1. LaFeIrSi2 [I-4m2]: PBEsol+DMFT largest lasting moment of a d shell in the paramagnet 0.262 μB, largest instantaneous moment of a d shell 1.725 μB, mass enhancement of the quasiparticles 1.227
2. Na2CaSnBr6 [R3], neutral H interstitial, 30-atom cell: SCAN+rVV10 net spin moment of the cell 1 μB, largest spin moment on one atom 0.282 μB
3. PdBa4SeI2 [P2/m, monoclinic], neutral selenium on the iodine site (SeI) (site 1 of 2), 32-atom host supercell: DFT-HSE06 density of states within about 0.4 eV of the Fermi level 0.541 states/eV per atom
4. Sb6Se2Te7 [P1], Sn substituting for Sb (site 6 of 6), 1 in 12: MACE-MPA-0 (machine-learned potential) (remark: doubtful: it includes the strain energy of another functional's geometry) substitution energy -0.32 eV
5. In2ScYN4 [P4mm, tetragonal]: DFT-HSE06 volume 12.8 Å³ per atom
6. Hf4Cu4Ge2Si2Bi3Sb [Fmm2, orthorhombic]: DFT-PBEsol volume 18.5 Å³ per atom
7. Bi10Se3 [R-3m, rhombohedral], chlorine-on-selenium substitution (ClSe) (3-fold site), 1/12 substitution: HSE06+D3(BJ) calculated gap between filled and empty levels 0.000 eV
8. CoNiCu2 [R3m], (11-20) surface, 7.4 Å film: DFT-HSE06 density of states within about 0.2 eV of the Fermi level 0.225 states/eV per atom, spin polarisation near the Fermi level 18.90 %, largest spin moment on one atom 2.283 μB
9. In2Ga2BAs5 [I-4m2], Bi substituting for As (next to 4 Ga), 1 in 25: r2SCAN+SOC substitution energy 1.42 eV
10. CuAg2SbS4 [I-42m, tetragonal], selenium-on-sulfur substitution (SeS), 1/16 substitution: DFT (LDA) (remark: doubtful: the average over energy may be far from the value at the Fermi level itself, and can even change the other way) density of states within about 0.4 eV of the Fermi level 0.250 states/eV per atom
11. ZnHgCd4Te6 [R3, rhombohedral], neutral native tellurium interstitial (Te(i)), 24 atoms per supercell, pure elements as reference: DFT-r2SCAN defect formation energy 1.68 eV
12. CdRbSbBr3Cl3 [P1, triclinic]: DFT-HSE06 calculated band gap 3.95 eV
13. Ga2Ir4SrGe4 [I-42m, tetragonal]: DFT-r2SCAN energy of formation -0.56 eV per atom
14. Ga2Fe3 [R-3m, rhombohedral]: OFR2 density of states within about 0.2 eV of the Fermi level 0.604 states/eV per atom, spin polarisation near the Fermi level -34.27 %, largest spin moment on one atom 2.334 μB
15. InTlSr2I6 [R3, rhombohedral], neutral strontium vacancy (VSr) (site 1 of 2), 30-atom host supercell: DFT-HSE06 calculated widest gap near the Fermi level 1.994 eV, calculated gap between filled and empty levels 1.994 eV
16. AlBiO3 [Pcca, orthorhombic], (001) surface plane, 9.8 Å thick film: DFT (LDA) (remark: doubtful: it includes the strain energy of another functional's geometry) surface energy 1.70 J/m²